Relaxed structures from a DFT study of Fe on In's site in InAlP2 (P-4m2)

They can include metastable forms and reference structures, such as a clean host or a free molecule. Learned potentials proposed many of the starting structures, and made any amorphous part.

A periodic cell (Al12FeIn11P24, net moment 5 μB), relaxed in HSE06:
48
Lattice="-4.0164 -8.0328 -5.6938 4.0164 -8.0328 5.6938 -8.0328 4.0164 5.6938" pbc="T T T"
Al -6.02 -6.039 -2.869
P -2.007 -12.035 -1.557
P -6.028 -8.035 -1.555
P -6.047 -4.03 -1.559
P -2.02 -4.034 -1.564
P -2.014 -8.038 -1.549
In -4.008 -12.048 0.002
In -4.024 -8.04 0.007
In -0.001 -8.035 0.003
In -8.081 -4.021 -0.02
In -4.029 -4.02 -0.009
In -0.008 -3.985 -0.005
Fe -0.004 -0.001 0
P -0.009 -14.176 1.467
P -8.031 -6.022 1.538
P -4.009 -6.025 1.546
P 0.02 -6.01 1.55
P -8.035 -2.015 1.536
P -4.021 -2.009 1.537
P -0.002 -1.892 1.465
P 0.012 -10.056 1.554
P -4.025 -10.048 1.564
Al -2.002 -10.045 2.848
Al -10.052 -6.011 2.819
Al -6.021 -6.025 2.843
Al -1.992 -6.022 2.844
Al -10.059 -2.03 2.819
Al -6.029 -2.01 2.841
Al -1.998 -1.992 2.817
Al -6.04 -10.052 2.871
P -6.016 -8.03 4.146
P -1.973 -8.032 4.145
P -6.027 -4.017 4.143
P -1.99 -4.003 4.125
P -6.033 -0.001 4.139
P -6.163 -12.051 4.213
P 2.136 -8.032 4.215
In -8.025 -8.065 5.693
In -3.995 -8.034 5.689
In 0.049 -8.024 5.696
In -4.003 -4.009 5.678
In -4.021 -0.001 5.688
P -4.019 -6.019 7.23
P -4.011 -2.008 7.238
P -0.016 -6.017 7.252
Al -6.008 -6.018 8.56
Al -2.033 -6.012 8.557
Al -6.001 -2.014 8.561

A periodic cell (Al12FeIn11P24, charge -1, net moment 4 μB), relaxed in HSE06:
48
Lattice="-4.0164 -8.0328 -5.6938 4.0164 -8.0328 5.6938 -8.0328 4.0164 5.6938" pbc="T T T"
Fe -4.014 -8.033 -5.689
Al -2.046 -10.045 -2.869
Al -5.989 -6.026 -2.876
Al -2.043 -6.021 -2.859
P -1.999 -12.052 -1.559
P -6.028 -8.029 -1.552
P -2.007 -8.038 -1.551
P -6.049 -4.023 -1.553
P -2.015 -4.008 -1.553
In 0.002 -12.112 0.018
In -4.018 -8.035 -0.002
In -0.003 -8.03 0.004
In -8.099 -4.017 -0.031
In -4.03 -4.01 -0.007
In -0.006 -3.958 0.016
P 0.006 -14.156 1.503
P 0.007 -10.057 1.538
P -4.02 -10.046 1.548
P -8.045 -6.019 1.543
P 0.012 -6.006 1.543
P -8.047 -2.013 1.542
P -4.011 -2.002 1.546
P -0.003 -1.911 1.498
P -4.016 -6.023 1.551
Al -2.001 -10.048 2.84
Al -6.034 -6.032 2.844
Al -1.994 -6.026 2.846
Al -6.031 -2.003 2.836
Al -1.973 -2.001 2.824
Al -6.033 -10.079 2.859
Al 2.012 -10.01 2.862
Al 2.014 -6.06 2.873
P -6.025 -8.046 4.138
P -1.979 -8.037 4.143
P -6.023 -4.016 4.14
P -2 -4.011 4.137
P -6.037 0.009 4.132
P -6.133 -12.048 4.182
P 2.118 -8.039 4.185
In -4.004 -8.037 5.684
In 0.074 -8.028 5.671
In -4.008 -4.015 5.693
In 0.014 -4.028 5.692
In -4.024 0.005 5.686
P -4.014 -6.03 7.232
P 0.004 -6.03 7.246
P -4.023 -2.001 7.233
Al -2.009 -5.987 8.553

A periodic cell (Al12FeIn11P24, charge -2, net moment 3 μB), relaxed in HSE06:
48
Lattice="-4.0164 -8.0328 -5.6938 4.0164 -8.0328 5.6938 -8.0328 4.0164 5.6938" pbc="T T T"
Al -2.07 -10.048 -2.888
Al -5.958 -6.025 -2.893
Al -2.066 -6.018 -2.883
P -1.994 -12.053 -1.559
P -6.03 -8.033 -1.557
P -2.014 -8.036 -1.557
P -6.036 -4.022 -1.556
P -2.001 -4.009 -1.554
In -8.117 -4.016 -0.065
In 0.001 -12.127 0.05
In -4.022 -8.039 -0.006
In -0.008 -8.031 -0.001
Fe -12.044 -4.017 0.006
In -4.018 -4.001 -0.014
In -0.002 -3.937 0.049
P 0.006 -14.207 1.46
P -4.019 -10.051 1.545
P 0.007 -10.043 1.544
P -8.049 -6.014 1.533
P -4.018 -6.02 1.545
P 0.008 -6.02 1.546
P -8.044 -2.022 1.539
P -4.012 -1.998 1.546
P -0.001 -1.857 1.461
Al -2 -10.044 2.843
Al -6.043 -6.037 2.838
Al -1.997 -6.032 2.848
Al -6.031 -1.997 2.836
Al -1.949 -2.001 2.8
Al -6.031 -10.102 2.881
Al 2.011 -9.983 2.889
Al 2.009 -6.082 2.893
P -6.032 -8.045 4.139
P -6.02 -4.019 4.136
P -2.001 -4.01 4.134
P -6.037 0.012 4.138
P -6.181 -12.051 4.216
P -1.993 -8.037 4.152
P 2.165 -8.033 4.227
In -4.017 -8.037 5.693
In 0.093 -8.025 5.65
In -4.006 -4.014 5.696
In 0.019 -4.038 5.69
In -4.022 0 5.687
P -4.017 -6.025 7.238
P -4.02 -2.006 7.241
P 0.009 -6.035 7.25
Al -2.005 -5.967 8.568

A periodic cell (Al12FeIn11P24, charge +1), relaxed in HSE06:
48
Lattice="-4.0164 -8.0328 -5.6938 4.0164 -8.0328 5.6938 -8.0328 4.0164 5.6938" pbc="T T T"
Al -6.043 -6.081 -2.898
P -2.025 -11.994 -1.569
P -6.024 -8.041 -1.553
P -6.062 -4.062 -1.593
P -2.049 -4.07 -1.584
P -2.015 -8.041 -1.531
In -4.018 -12.031 0.006
In -4.032 -8.054 0.03
In 0.01 -8.034 0.015
In -8.082 -4.033 -0.011
In -4.051 -4.038 -0.018
P -0.016 -14.289 1.348
P -0.005 -1.774 1.342
P -8.018 -6.027 1.535
P -4.001 -6.028 1.55
P -8.028 -2.022 1.524
P -4.03 -2.024 1.523
P -4.047 -10.063 1.604
P 0.027 -10.064 1.585
P 0.053 -5.998 1.575
Al -10.038 -5.966 2.79
Al -6.008 -6.02 2.847
Al -1.979 -6.012 2.841
Al -10.049 -2.076 2.79
Al -6.029 -2.022 2.84
Al -2.012 -1.958 2.785
Al -6.075 -10.04 2.905
Al -2.005 -10.048 2.858
P -1.934 -8.023 4.143
P -6.027 -4.017 4.147
P -1.969 -3.974 4.094
P -6.032 -0.014 4.14
P -5.997 -8.02 4.158
P -6.295 -12.052 4.332
P 2.248 -8.029 4.32
In -8.024 -8.052 5.665
In -3.968 -8.034 5.688
In 0.054 -8.013 5.74
Fe 3.997 -8.034 5.695
In -3.989 -3.997 5.658
In -8.051 0.021 5.654
In -4.022 -0.002 5.687
P -4.016 -6.011 7.219
P -4.004 -2.008 7.236
P -0.056 -5.99 7.274
Al -5.972 -6.039 8.577
Al -2.082 -6.021 8.59
Al -5.958 -1.985 8.585

A periodic cell (Al12FeIn11P24, charge +1, net moment 2 μB), relaxed in HSE06:
48
Lattice="-4.0164 -8.0328 -5.6938 4.0164 -8.0328 5.6938 -8.0328 4.0164 5.6938" pbc="T T T"
Fe -4.016 -8.029 -5.689
Al -2.001 -10.011 -2.825
Al -2.012 -6.054 -2.83
Al -6.046 -6.046 -2.826
P -1.999 -12.047 -1.547
P -6.04 -8.031 -1.522
P -2.002 -8.033 -1.505
P -6.09 -4.031 -1.535
P -2.051 -4.024 -1.549
In -4 -12.044 0.009
In -4.027 -8.037 0.027
In -8.146 -4.019 0.011
In -4.058 -4.022 0.017
In -0.022 -3.94 -0.024
P -0.012 -14.22 1.531
P -8.061 -2.003 1.534
P -4.013 -2.005 1.549
P -0.002 -1.84 1.53
P -4.014 -10.051 1.572
P 0.02 -10.09 1.562
P -8.053 -6.019 1.552
P -4.012 -6.027 1.565
P 0.038 -5.982 1.551
Al -6.055 -10.041 2.822
Al -6.029 -6.017 2.846
Al -1.98 -6.006 2.839
Al -6.044 -2.007 2.829
Al -1.998 -10.061 2.855
Al -2.016 -1.981 2.861
P -6.227 -12.059 4.137
P -5.999 -8.046 4.125
P -1.915 -8.032 4.119
P 2.2 -8.038 4.149
P -6.034 -4.007 4.133
P -1.976 -4.002 4.135
P -6.058 0.008 4.122
In -3.961 -8.054 5.649
In -8.002 -8.105 5.669
In 0.104 -8.034 5.708
In -8.015 -4.022 5.71
In -4.009 -4.013 5.657
In -4.053 0.025 5.678
P -4.017 -6.045 7.179
P -0.001 -6.021 7.244
P -4.011 -1.995 7.19
Al -5.98 -6.053 8.523
Al -2.05 -6.037 8.503
Al -5.968 -1.989 8.526

A periodic cell (Al12FeIn11P24, charge +1, net moment 4 μB), relaxed in HSE06:
48
Lattice="-4.0164 -8.0328 -5.6938 4.0164 -8.0328 5.6938 -8.0328 4.0164 5.6938" pbc="T T T"
Al -6.053 -6.054 -2.845
P -2.015 -12.038 -1.562
P -6.043 -4.036 -1.56
P -2.038 -4.032 -1.566
P -6.035 -8.035 -1.531
P -2.015 -8.034 -1.525
In -4.011 -12.042 0.006
In -4.03 -8.041 0.028
In -8.081 -4.023 -0.019
In -4.041 -4.022 0.007
P -0.011 -14.22 1.493
P -8.027 -6.017 1.544
P -8.035 -2.014 1.531
P -4.023 -2.005 1.538
P -0.005 -1.845 1.497
P -4.023 -10.053 1.57
P 0.015 -10.074 1.56
P -4.012 -6.026 1.553
P 0.024 -5.995 1.56
Al -10.019 -5.99 2.836
Al -6.02 -6.02 2.845
Al -2.002 -6.016 2.844
Al -10.029 -2.042 2.832
Al -6.034 -2.007 2.834
Al -2.03 -1.979 2.843
Al -6.041 -10.055 2.86
Al -2.01 -10.053 2.854
P -5.998 -8.038 4.136
P -1.97 -8.032 4.131
P -6.026 -4.01 4.135
P -1.983 -4 4.123
P -6.029 0.003 4.137
P -6.16 -12.054 4.212
P 2.129 -8.036 4.216
In -8.014 -8.073 5.644
In -8.044 0.04 5.645
In -3.985 -8.033 5.684
In 0.037 -8.027 5.695
In -8.019 -4.02 5.685
In -4.007 -4.009 5.666
In -4.035 0.003 5.701
P -4.012 -6.014 7.222
P -0.018 -6.015 7.244
P -4.007 -2.016 7.231
Al -5.993 -6.027 8.545
Al -2.034 -6.016 8.547
Al -5.983 -2.011 8.548
Fe -4.021 -4.016 11.352

A periodic cell (Al12FeIn11P24, charge +2, net moment 1 μB), relaxed in HSE06:
48
Lattice="-4.0164 -8.0328 -5.6938 4.0164 -8.0328 5.6938 -8.0328 4.0164 5.6938" pbc="T T T"
Fe -4.012 -8.03 -5.685
Al -2.007 -10.012 -2.835
Al -6.02 -6.046 -2.836
Al -2.011 -6.05 -2.834
P -1.986 -12.045 -1.556
P -6.051 -8.029 -1.52
P -1.994 -8.033 -1.514
P -6.111 -4.034 -1.535
P -2.042 -4.025 -1.548
In -4.023 -8.038 -0.024
In -8.159 -4.022 0.02
In -4.064 -4.02 -0.03
P -0.004 -14.222 1.531
P -8.056 -6.026 1.544
P 0.039 -5.982 1.549
P -8.061 -2.004 1.529
P 0 -1.843 1.525
P -4.014 -10.056 1.608
P 0.026 -10.088 1.559
P -4.009 -6.03 1.598
P -4.018 -2.004 1.576
Al -6.076 -10.039 2.837
Al -6.055 -6.02 2.85
Al -1.955 -6.012 2.848
Al -6.066 -2.012 2.839
Al -1.971 -10.058 2.859
Al -1.992 -1.978 2.855
P -6.225 -12.058 4.144
P -6 -8.042 4.132
P -1.925 -8.034 4.14
P 2.211 -8.039 4.144
P -6.032 -4.013 4.136
P -1.994 -3.998 4.134
P -6.048 0.008 4.12
In 0.017 -4.011 5.65
In -8.002 -8.109 5.676
In -3.974 -8.048 5.664
In 0.126 -8.033 5.665
In -8.014 -4.02 5.711
In -4.02 -4.009 5.665
In -4.059 0.018 5.685
In -8.043 0.077 5.672
P -4.02 -6.033 7.178
P -4.012 -1.997 7.193
P -0.005 -6.013 7.272
Al -5.979 -6.051 8.524
Al -2.07 -6.032 8.511
Al -5.97 -1.993 8.526

A periodic cell (Al12FeIn11P24, charge +2, net moment 5 μB), relaxed in HSE06:
48
Lattice="-4.0164 -8.0328 -5.6938 4.0164 -8.0328 5.6938 -8.0328 4.0164 5.6938" pbc="T T T"
Al -6.033 -6.054 -2.849
P -2 -12.035 -1.566
P -6.061 -4.038 -1.56
P -2.028 -4.034 -1.564
P -6.048 -8.033 -1.528
P -2.003 -8.033 -1.526
In -4.027 -8.042 -0.017
In -8.09 -4.023 -0.012
In -4.043 -4.02 -0.036
P -0.003 -14.222 1.496
P -8.03 -6.02 1.541
P -8.034 -2.015 1.529
P 0.001 -1.846 1.497
P -4.025 -10.06 1.596
P 0.023 -10.074 1.559
P -4.01 -6.026 1.576
P 0.03 -5.992 1.56
P -4.025 -2.002 1.559
Al -10.019 -5.988 2.834
Al -1.979 -6.02 2.847
Al -10.024 -2.042 2.832
Al -6.053 -2.01 2.846
Al -2.011 -1.975 2.84
Al -6.063 -10.053 2.871
Al -1.987 -10.054 2.852
Al -6.04 -6.023 2.852
P -6 -8.037 4.141
P -1.981 -8.035 4.138
P -6.026 -4.014 4.138
P -1.999 -3.997 4.12
P -6.025 0.004 4.137
P -6.161 -12.053 4.217
P 2.144 -8.036 4.21
In -8.039 0.04 5.647
In -8.012 -8.074 5.652
In -3.994 -8.033 5.691
In 0.048 -8.025 5.651
In -8.017 -4.017 5.693
In -4.015 -4.007 5.672
In 0.006 -4.012 5.651
In -4.043 0.001 5.707
P -4.016 -6.012 7.218
P -4.011 -2.016 7.231
P -0.022 -6.011 7.269
Al -5.99 -6.029 8.545
Al -5.983 -2.01 8.548
Al -2.058 -6.013 8.556
Fe -4.018 -4.016 11.358

A periodic cell (Al12FeIn11P24, charge +2, net moment 3 μB), relaxed in DD-RSH-CAM:
48
Lattice="-4.0164 -8.0328 -5.6938 4.0164 -8.0328 5.6938 -8.0328 4.0164 5.6938" pbc="T T T"
Al -2.012 -6.054 -2.852
Al -6.055 -6.049 -2.841
P -6.075 -4.033 -1.564
P -2.045 -4.036 -1.562
P -2.008 -12.035 -1.55
P -6.031 -8.036 -1.546
P -2.02 -8.039 -1.536
In -4.015 -12.041 0.009
In -4.031 -8.037 0.021
In -8.092 -4.019 0.022
In -4.051 -4.025 0.014
P -0.016 -14.177 1.513
P -8.053 -2.003 1.543
P -4.024 -2.014 1.546
P -0.008 -1.891 1.516
P 0.021 -10.066 1.576
P -4.015 -10.048 1.575
P -8.039 -6.028 1.552
P -4.007 -6.025 1.562
P 0.041 -6.002 1.575
Al -6.036 -10.036 2.842
Al -10.027 -6.004 2.844
Al -6.015 -6.014 2.842
Al -1.988 -6.005 2.844
Al -6.039 -2.01 2.834
Al -2.026 -1.991 2.849
Al -2.006 -10.052 2.853
P -5.994 -8.034 4.123
P -1.948 -8.029 4.115
P -6.023 -4.009 4.127
P -1.987 -4.001 4.124
P -6.039 0 4.122
P -6.175 -12.055 4.16
P 2.136 -8.035 4.167
In -8.003 -8.062 5.653
In -3.973 -8.038 5.68
In 0.053 -8.03 5.725
In -8.023 -4.018 5.67
In -4.007 -4.011 5.668
In -8.046 0.03 5.653
In -4.037 0.008 5.685
P -4.019 -6.026 7.214
P -3.999 -2.006 7.223
P -0.016 -6.014 7.255
Al -5.984 -6.05 8.537
Al -2.049 -6.036 8.526
Al -5.959 -1.984 8.541
Fe -4.017 -4.019 11.384

A periodic cell (Al12FeIn11P24, net moment 5 μB), relaxed in DD-RSH-CAM:
48
Lattice="-4.0164 -8.0328 -5.6938 4.0164 -8.0328 5.6938 -8.0328 4.0164 5.6938" pbc="T T T"
Al -6.022 -6.036 -2.864
P -2.005 -12.037 -1.561
P -6.029 -8.036 -1.56
P -2.013 -8.038 -1.555
P -6.042 -4.026 -1.564
P -2.019 -4.032 -1.567
In -4.008 -12.048 0.001
In -4.023 -8.039 0.005
In -0.001 -8.034 0.001
In -8.07 -4.021 -0.018
In -4.027 -4.019 -0.008
In -0.007 -3.994 -0.004
Fe -0.004 -0.001 -0.001
P -0.009 -14.157 1.483
P -8.031 -6.022 1.545
P -8.034 -2.015 1.543
P -4.022 -2.009 1.544
P -0.003 -1.911 1.482
P 0.009 -10.052 1.558
P -4.022 -10.047 1.566
P -4.01 -6.025 1.552
P 0.016 -6.014 1.554
Al -2.003 -10.044 2.848
Al -10.049 -6.014 2.825
Al -6.02 -6.024 2.844
Al -1.994 -6.023 2.844
Al -10.055 -2.026 2.825
Al -6.029 -2.01 2.842
Al -2.001 -1.997 2.823
Al -6.036 -10.048 2.865
P -6.015 -8.03 4.14
P -1.978 -8.032 4.137
P -6.026 -4.017 4.137
P -1.99 -4.006 4.122
P -6.033 -0.001 4.133
P -6.14 -12.05 4.196
P 2.112 -8.032 4.198
In -8.024 -8.057 5.694
In -3.996 -8.035 5.689
In 0.038 -8.025 5.696
In -4.004 -4.009 5.679
In -4.022 0 5.688
P -4.019 -6.021 7.234
P -4.012 -2.007 7.243
P -0.014 -6.018 7.256
Al -6.011 -6.021 8.555
Al -2.03 -6.015 8.552
Al -6.005 -2.011 8.556

A periodic cell (Al12FeIn11P24, charge -1, net moment 4 μB), relaxed in DD-RSH-CAM:
48
Lattice="-4.0164 -8.0328 -5.6938 4.0164 -8.0328 5.6938 -8.0328 4.0164 5.6938" pbc="T T T"
Fe -4.012 -8.033 -5.689
Al -2.042 -10.049 -2.865
Al -5.991 -6.021 -2.872
Al -2.037 -6.016 -2.851
P -2 -12.055 -1.564
P -6.026 -8.026 -1.558
P -2.007 -8.038 -1.559
P -6.045 -4.021 -1.558
P -2.01 -4.003 -1.556
In 0 -12.11 0.019
In -4.016 -8.032 -0.004
In -0.004 -8.029 0.003
In -8.09 -4.014 -0.029
In -4.026 -4.01 -0.007
In -0.004 -3.962 0.019
P 0.011 -14.133 1.529
P 0.004 -10.056 1.538
P -4.018 -10.044 1.549
P -8.045 -6.019 1.549
P 0.009 -6.007 1.547
P -0.004 -1.935 1.525
P -4.016 -6.021 1.557
P -8.046 -2.01 1.55
P -4.011 -2.002 1.553
Al -2.002 -10.047 2.838
Al -6.034 -6.033 2.843
Al -1.996 -6.028 2.846
Al -6.03 -2.004 2.837
Al -1.978 -2.005 2.832
Al -6.03 -10.075 2.851
Al 2.006 -10.013 2.855
Al 2.008 -6.058 2.869
P -6.027 -8.046 4.131
P -1.986 -8.039 4.137
P -6.023 -4.018 4.133
P -2.004 -4.015 4.134
P -6.035 0.009 4.127
P -6.104 -12.046 4.158
P 2.093 -8.041 4.16
In -4.008 -8.035 5.685
In 0.066 -8.03 5.668
In -4.01 -4.018 5.695
In 0.014 -4.029 5.692
In -4.022 0.004 5.686
P -4.015 -6.031 7.241
P -4.026 -2.003 7.238
P 0.005 -6.033 7.25
Al -2.004 -5.99 8.549

A periodic cell (Al12FeIn11P24, charge -2, net moment 3 μB), relaxed in DD-RSH-CAM:
48
Lattice="-4.0164 -8.0328 -5.6938 4.0164 -8.0328 5.6938 -8.0328 4.0164 5.6938" pbc="T T T"
Al -2.038 -10.052 -2.852
Al -5.998 -6.015 -2.861
Al -2.042 -6.013 -2.858
P -1.986 -12.064 -1.559
P -6.034 -8.03 -1.563
P -1.999 -8.03 -1.567
P -1.994 -4.008 -1.558
P -6.038 -4.015 -1.543
In -3.995 -12.059 0
In 0.006 -12.108 0.025
In -4.014 -8.033 -0.012
In -0.006 -8.035 0.004
Fe -12.044 -4.019 0.005
In -8.096 -4.013 -0.033
In -4.009 -4.004 -0.004
In -0.006 -3.955 0.027
P -0.003 -14.139 1.532
P 0.006 -10.061 1.543
P 0.005 -6.006 1.539
P 0 -1.925 1.536
P -4.011 -10.035 1.55
P -8.047 -6.012 1.555
P -4.016 -6.023 1.553
P -8.047 -2.015 1.555
P -4.008 -1.997 1.558
Al -1.998 -10.048 2.844
Al -6.034 -6.029 2.841
Al -1.998 -6.027 2.842
Al -6.03 -2.001 2.835
Al -1.977 -2.013 2.838
Al -6.024 -10.073 2.85
Al 2.007 -10.015 2.859
Al 2.008 -6.056 2.855
P -6.113 -12.051 4.148
P -6.034 -8.043 4.124
P -1.996 -8.036 4.135
P -6.032 -4.014 4.129
P -2.006 -4.022 4.143
P -6.048 0.009 4.125
P 2.101 -8.035 4.153
In -4.018 -8.042 5.685
In 0.065 -8.036 5.658
In -4.018 -4.021 5.696
In -4.032 0.011 5.685
P -4.017 -6.039 7.244
P 0.009 -6.044 7.241
P -4.018 -1.999 7.238
Al -2.001 -5.996 8.541

A periodic cell (Al12FeIn11P24, charge +1), relaxed in DD-RSH-CAM:
48
Lattice="-4.0164 -8.0328 -5.6938 4.0164 -8.0328 5.6938 -8.0328 4.0164 5.6938" pbc="T T T"
Al -6.05 -6.078 -2.861
P -2.008 -12.009 -1.562
P -6.069 -4.058 -1.582
P -2.053 -4.031 -1.571
P -6.032 -8.041 -1.535
P -2.014 -8.022 -1.52
In -4.008 -12.042 0.007
In -4.03 -8.043 0.037
In -8.113 -4.033 -0.008
In -4.061 -4.028 0
Fe -0.003 -0.023 0.005
P -0.021 -14.25 1.456
P -8.045 -2.014 1.528
P -4.02 -2.011 1.54
P 0.004 -1.841 1.476
P -4.032 -10.064 1.593
P 0.017 -10.067 1.567
P -8.033 -6.023 1.551
P -4.003 -6.022 1.568
P 0.051 -5.987 1.579
Al -2.004 -10.061 2.849
Al -10.028 -5.971 2.842
Al -6.019 -6.024 2.847
Al -1.98 -6.014 2.845
Al -10.045 -2.044 2.829
Al -6.035 -2.018 2.829
Al -2.019 -1.976 2.834
Al -6.062 -10.044 2.863
P -6.004 -8.037 4.136
P -1.934 -8.038 4.123
P -6.029 -4.014 4.13
P -1.974 -3.994 4.11
P -6.039 0.001 4.116
P -6.233 -12.062 4.217
P 2.206 -8.013 4.223
In -8.013 -8.083 5.681
In -3.969 -8.043 5.668
In 0.08 -8.025 5.708
In -8.016 -4.009 5.706
In -4.002 -4.005 5.657
In -4.042 0.011 5.686
In -8.045 0.053 5.65
P -4.026 -6.022 7.204
P -4.006 -2.003 7.223
P -0.028 -6.011 7.258
Al -5.99 -6.025 8.544
Al -2.062 -6.019 8.534
Al -5.958 -1.974 8.558

A periodic cell (Al12FeIn11P24, charge +1, net moment 2 μB), relaxed in DD-RSH-CAM:
48
Lattice="-4.0164 -8.0328 -5.6938 4.0164 -8.0328 5.6938 -8.0328 4.0164 5.6938" pbc="T T T"
Fe -4.011 -8.03 -5.686
Al -2.001 -10.024 -2.825
Al -6.047 -6.037 -2.826
Al -2.004 -6.036 -2.823
P -1.996 -12.056 -1.555
P -6.035 -8.027 -1.533
P -2.012 -8.031 -1.522
P -6.089 -4.025 -1.541
P -2.048 -4.014 -1.543
In -4.003 -12.05 0.001
In -4.028 -8.033 0.022
In -8.13 -4.019 0.018
In -4.061 -4.015 0.022
P -8.055 -2.001 1.541
P -0.006 -14.151 1.577
P -4.003 -10.052 1.56
P 0.011 -10.078 1.559
P -8.054 -6.029 1.553
P -4.008 -6.023 1.567
P 0.023 -5.991 1.557
P -4.022 -2.002 1.559
P -0.007 -1.913 1.574
Al -6.032 -10.041 2.818
Al -6.028 -6.02 2.835
Al -1.988 -6.009 2.849
Al -6.044 -2.01 2.838
Al -2.002 -10.057 2.856
Al -2.024 -1.989 2.868
P -6.153 -12.056 4.101
P -6.003 -8.042 4.113
P -1.932 -8.034 4.122
P 2.128 -8.041 4.109
P -6.026 -4.018 4.125
P -1.988 -4.006 4.136
P -6.042 0.01 4.114
In -8.002 -8.098 5.666
In -3.976 -8.047 5.656
In 0.092 -8.036 5.706
In -8.018 -4.018 5.691
In -4.013 -4.01 5.667
In -4.043 0.014 5.68
In -8.04 0.065 5.667
P -4.019 -6.035 7.194
P 0.003 -6.023 7.243
P -4.005 -1.998 7.211
Al -5.993 -6.051 8.518
Al -2.037 -6.034 8.5
Al -5.98 -1.996 8.52

A periodic cell (Al12FeIn11P24, charge +1, net moment 4 μB), relaxed in DD-RSH-CAM:
48
Lattice="-4.0164 -8.0328 -5.6938 4.0164 -8.0328 5.6938 -8.0328 4.0164 5.6938" pbc="T T T"
Al -6.045 -6.046 -2.851
P -2.013 -12.036 -1.564
P -6.047 -4.033 -1.566
P -2.035 -4.031 -1.561
P -6.031 -8.033 -1.544
P -2.025 -8.035 -1.537
In -4.014 -12.047 0.002
In -4.034 -8.042 0.024
In -8.075 -4.022 -0.015
In -4.044 -4.017 0.004
P -0.006 -14.183 1.507
P -8.03 -6.024 1.549
P -8.03 -2.013 1.541
P -4.023 -2.004 1.544
P -0.007 -1.885 1.507
P -4.019 -10.056 1.57
P 0.013 -10.058 1.571
P -4.008 -6.023 1.552
P 0.017 -6.009 1.574
Al -10.029 -6.001 2.828
Al -6.019 -6.023 2.835
Al -10.03 -2.032 2.829
Al -6.03 -2.009 2.84
Al -2.025 -1.985 2.84
Al -6.034 -10.053 2.859
Al -2.013 -10.049 2.857
Al -2.009 -6.021 2.852
P -6.004 -8.033 4.13
P -1.972 -8.034 4.136
P -6.019 -4.018 4.128
P -1.989 -4.002 4.119
P -6.024 0.003 4.132
P -6.14 -12.051 4.194
P 2.116 -8.036 4.201
In -8.016 -8.06 5.649
In -3.994 -8.032 5.686
In 0.035 -8.025 5.697
In -8.023 -4.016 5.666
In -4.006 -4.006 5.672
In -8.038 0.025 5.65
In -4.027 -0.002 5.698
P -4.014 -6.013 7.23
P -4.008 -2.014 7.245
P -0.016 -6.014 7.253
Al -5.993 -6.026 8.548
Al -2.031 -6.014 8.547
Al -5.988 -2.014 8.551
Fe -4.016 -4.017 11.347

A periodic cell (Al12FeIn11P24, charge +2, net moment 1 μB), relaxed in DD-RSH-CAM with forces of up to 0.10 eV/Å left:
48
Lattice="-4.0164 -8.0328 -5.6938 4.0164 -8.0328 5.6938 -8.0328 4.0164 5.6938" pbc="T T T"
Fe -4.017 -8.029 -5.688
Al -2.011 -10.019 -2.811
Al -6.035 -6.039 -2.835
Al -2.007 -6.04 -2.815
P -1.989 -12.05 -1.549
P -6.038 -8.027 -1.524
P -2 -8.031 -1.514
P -6.092 -4.033 -1.536
P -2.048 -4.016 -1.544
In -4.001 -12.046 -0.021
In -4.025 -8.029 -0.005
In -8.141 -4.022 -0.006
In -4.064 -4.02 -0.002
P -8.059 -2.008 1.538
P -0.001 -14.161 1.575
P -4.008 -10.052 1.593
P 0.017 -10.078 1.566
P -8.06 -6.031 1.561
P -4.01 -6.03 1.604
P 0.033 -5.985 1.555
P -4.017 -2.004 1.575
P -0.002 -1.901 1.568
Al -6.051 -10.033 2.817
Al -6.041 -6.021 2.85
Al -1.965 -6.009 2.848
Al -6.05 -2.015 2.832
Al -1.983 -10.058 2.853
Al -2.008 -1.988 2.863
P -6.167 -12.059 4.101
P -6.001 -8.049 4.124
P -1.931 -8.037 4.122
P 2.14 -8.037 4.101
P -6.03 -4.011 4.128
P -1.987 -4.002 4.137
P -6.048 0.009 4.11
In -3.97 -8.054 5.645
In -8.004 -8.096 5.681
In 0.102 -8.04 5.683
In -8.015 -4.018 5.707
In -4.017 -4.014 5.653
In -4.051 0.02 5.66
In -8.044 0.071 5.671
P -4.02 -6.037 7.185
P -4.012 -1.994 7.203
P 0.002 -6.022 7.258
Al -5.991 -6.055 8.52
Al -2.047 -6.036 8.492
Al -5.983 -1.984 8.524

A periodic cell (Al12FeIn11P24, charge +2, net moment 3 μB), relaxed in DD-RSH-CAM:
48
Lattice="-4.0164 -8.0328 -5.6938 4.0164 -8.0328 5.6938 -8.0328 4.0164 5.6938" pbc="T T T"
Al -6.024 -6.047 -2.856
P -2.002 -12.037 -1.565
P -6.052 -4.035 -1.564
P -2.026 -4.031 -1.562
P -6.038 -8.033 -1.542
P -2.013 -8.033 -1.54
In -4.028 -8.041 -0.009
In -8.08 -4.024 -0.027
In -4.04 -4.02 -0.026
P -0.001 -14.18 1.502
P -8.036 -2.015 1.543
P 0 -1.887 1.504
P -4.021 -10.055 1.592
P 0.019 -10.058 1.569
P -8.032 -6.022 1.554
P -4.009 -6.025 1.578
P 0.024 -6.008 1.571
P -4.021 -2.006 1.567
Al -10.036 -6 2.833
Al -6.031 -6.022 2.844
Al -1.988 -6.02 2.849
Al -10.039 -2.031 2.832
Al -6.042 -2.009 2.84
Al -2.003 -1.985 2.836
Al -6.047 -10.051 2.86
Al -1.994 -10.05 2.851
P -6.006 -8.035 4.136
P -1.979 -8.035 4.137
P -6.026 -4.014 4.134
P -1.997 -4 4.122
P -6.03 0.002 4.136
P -6.146 -12.052 4.198
P 2.123 -8.037 4.196
In -8.017 -8.06 5.662
In -3.997 -8.033 5.68
In 0.041 -8.026 5.665
In -8.027 -4.017 5.68
In -4.013 -4.008 5.663
In 0.006 -4.013 5.665
In -8.041 0.026 5.662
In -4.034 0.001 5.688
P -4.015 -6.012 7.233
P -4.012 -2.014 7.244
P -0.015 -6.014 7.273
Al -2.041 -6.016 8.55
Al -5.998 -6.027 8.55
Al -5.993 -2.013 8.553
Fe -4.02 -4.017 11.357
